hybrid DFT (HSE06) gives a K-on-Zn substitution in zinc oxide ZnO (charge 0, spin 1/2, about Cs symmetry, nucleus: Zn with 4 O at 1.95 to 1.98 Å, 3.32 Å from the atom with the most spin) (remark: the isotropic part lacks core polarization) a ⁶⁷Zn principal hyperfine coupling constant (smallest in magnitude) of -2.15 MHz, a principal component of A(⁶⁷Zn) with the second-largest absolute value of -2.34 MHz and a largest-magnitude principal value of the ⁶⁷Zn hyperfine tensor of -2.51 MHz.
hybrid DFT (HSE06) gives Zn(Si)–Cr(i) in diamond cubic elemental silicon (Fd-3m) (charge -1, spin 5/2, about C3v symmetry, nucleus: Zn with 4 Si at 2.28 to 2.45 Å and 1 Cr at 2.48 Å, part of the defect, 2.48 Å from the atom with the most spin) (remark: the isotropic part lacks core polarization) a ⁶⁷Zn principal hyperfine coupling constant (smallest in magnitude) of -2.28 MHz, a principal component of A(⁶⁷Zn) with the second-largest absolute value of -2.36 MHz and a largest-magnitude principal value of the ⁶⁷Zn hyperfine tensor of -2.36 MHz.